Simulation summary

| formula | space group | functional | result |
|---|---|---|---|
| Pt2RhSb | P4/mmm | DFT-r2SCAN | Fermi-level DOS projected onto Pt 5d orbitals (per eV per Pt atom) 0.50; Fermi-level DOS projected onto Rh 4d orbitals (per eV per Rh atom) 0.78; Fermi-level DOS projected onto Sb 5s orbitals (per eV per Sb atom) 0.021; Fermi-level DOS projected onto Sb 5p orbitals (per eV per Sb atom) 0.13 |
| Ru5FeV4 | P4/mmm, No. 123 | r²SCAN + SOC | magnetocrystalline anisotropy constant -0.79 MJ/m³; magneto-crystalline anisotropy energy E_MCA -0.13 meV per magnetic atom; spin magnetisation 0.19 T |
| CuPtPdSc | I-4m2, No. 119 | DFT-r2SCAN | Pd quadrupolar coupling magnitude 173 MHz; highest zero-field quadrupole resonance frequency of the Pd nuclei 51.8 MHz; Vzz at the Cu nucleus -4.61 ×10²¹ V/m²; electric field gradient asymmetry η at the copper nucleus 0.00; Cu quadrupolar coupling magnitude 24.5 MHz; highest zero-field quadrupole resonance frequency of the Cu nuclei 12.3 MHz |
| SnBa2 | Pnma, No. 62 | DFT-HSE06 | calculated lowest direct bandgap 0.36 eV; calculated Eg (with SOC) 0.36 eV; calculated min. direct gap (incl. SOC) 0.36 eV |